According to r²SCAN+rVV10, Al2InTlBr8 (R-3) has an electron effective mass of 1.10 m_e.
According to DFT-r2SCAN, Pd7As2Te (I4/mmm) has a permittivity at 633 nm (ε1) of -4.4 and a permittivity at 633 nm (ε2) of 14.
At the DFT-r2SCAN level, Bi2CaLi4 (R-3m) shows a r2SCAN gap without the coupling of 0.95 eV.
At the DFT-r2SCAN level, Cu6CaSb4 (P-6) shows a formation energy of -0.10 eV/atom.
At the DFT-r2SCAN level, NaLi2YSb2 (P-3m1) shows a formation energy of -0.94 eV/atom.
According to DFT-r2SCAN, Mn2PtAl (I-4m2) has a nearest neighbours (Mn–Al) of 2.70 Å, a nearest neighbours (Mn–Mn) of 2.70 Å and a nearest neighbours (Mn–Pt) of 2.70 Å.
According to r²SCAN+U shifted to the HSE06 gap, CaFe2P2O8 (C2/c) has a refractive index at 589 nm (along b) of 1.72, a refractive index at 589 nm (at 43° from a) of 1.72 and a refractive index at 589 nm (at 15° from c) of 1.74.
At the DFT-r2SCAN level, SnAuPd4 (C2/m) shows a mean interband ε2 from 800 to 2500 nm of 34.
At the DFT-r2SCAN level, SnAlV6 (Pm-3) shows an electrons per atom (filled shells, V 3d) of 4.0, a band centre from the Fermi level (filled shells, V 3d) of -1.45 eV, an electrons per atom (filled shells, Al 3p) of 2.7, a band centre from the Fermi level (filled shells, Al 3p) of -2.53 eV, an electrons per atom (filled shells, Sn 5s) of 1.3 and a band centre from the Fermi level (filled shells, Sn 5s) of -8.66 eV.
At the DFT-r2SCAN level, Au4TaTi (P4/mmm) shows a magnetic moment of 0.18 μB/atom.
According to DFT-r2SCAN, Zr2ScK3S6 (C2/m) has a volume of 22.7 Å³/atom.
At the DFT-r2SCAN level, Pd2ZrSc (Cmcm) shows a states at the Fermi level per eV per atom of its element (Sc 3d) of 0.66, a states at the Fermi level per eV per atom of its element (Zr 4d) of 1.12 and a states at the Fermi level per eV per atom of its element (Pd 4d) of 0.23.